Calculated properties

## ScZrZn$_2$ (space group Fm$\bar{3}$m), (110) surface plane, t$_{film}$ = 9.3 Å
PBEsol results
work function φ: 3.99 eV

## MgCu$_2$SiS$_2$Te$_2$ (space group Fmm2)
MACE-MPA-0 (machine-learned potential) results
Debye temperature derived from elastic moduli: 239.0 K

## ordered In$_{0.5}$Ga$_{0.5}$P$_{0.75}$As$_{0.25}$, film with its surfaces parallel to the (11$\bar{2}$0) planes, ≈10-Å-thick layer with the outermost As substituted by N, indices in the ordered crystal's lattice basis
PBEsol results
average nearest-neighbor distance: 2.331 Å
out-of-plane distance between the outermost atoms: 8.760 Å
substituent–host NN distance in the slab: 1.853 Å

## ScHf$_3$Al$_8$ (space group Cm), Cd$_\text{Al}$ (site 2 of 4), site fraction 1/24
TASK results
electronic density of states near the Fermi level (within about 0.4 eV): 0.308 states/eV per atom

## triclinic Mg₂CuTeO₆ (space group P1, triclinic), neutral vacancy on the O sublattice (site 1 of 6), vs. pure elements, 30 atoms/cell
r²SCAN results
defect formation energy: 2.96 eV

## LaCo$_2$ (space group Fd$\bar{3}$m)
PBEsol results
remark: doubtful
spin polarization around the Fermi energy: -17.97 %

## Y2Pt6P (space group R-3m)
r2SCAN+SOC results
electronic density of states near the Fermi level (within about 0.2 eV): 0.323 states/eV per atom

## CaHf$_3$N$_4$ (space group P6$_3$/mmc), Na$_\text{Ca}$, site fraction 1/6
HSEsol results
electronic density of states near the Fermi level (within about 0.4 eV): 0.186 states/eV per atom

## Au4In3Sb3 (space group P3m1)
PBEsol results
incompressibility: 85 GPa

## GaSiTe4 (space group I-4), S substituting for Te, 1 in 20
optB88-vdW results
electronic density of states near the Fermi level (within about 0.4 eV): 0.520 states/eV per atom

## Na$_3$Ca$_3$AlSb$_4$ (space group P6$_3$mc), Sc$_\text{Ca}$, site fraction 1/12
HSE06 results
theoretical gap between the highest occupied and lowest unoccupied levels: 0.451 eV

## ordered Mg$_{0.5}$Cd$_{0.5}$Te$_{0.5}$S$_{0.5}$ (space group Cm)
sX-LDA results
remark: doubtful
harmonic average of the effective mass of holes over crystal directions: 0.618 m0

## orthorhombic perovskite scandium orthoaluminate, As$_\text{O}$ (site 1 of 2), site fraction 1/24
DD-RSH-CAM results
remark: doubtful
theoretical largest eigenvalue gap in the neighborhood of the Fermi level: 2.896 eV

## ScAs$_3$S$_6$ (space group P2$_1$/m), O$_\text{S}$ (site 2 of 6), site fraction 1/24
HSE06+D3(BJ) results
remark: doubtful: it includes the strain energy of another functional's geometry
substitution energy: -0.87 eV

## Pd$_5$InSe (space group P4/mmm), S$_\text{Se}$, site fraction 1/4
HSE06 results
remark: doubtful: it includes the strain energy of another functional's geometry
substitution energy: 0.15 eV

## ordered Ta$_{0.5}$Nb$_{0.5}$W$_3$ (space group Cmmm), neutral V$_\text{W}$ (site 1 of 3), 32-atom host supercell, chemical potentials taken from the elemental phases
PBEsol results
defect formation energy: 3.76 eV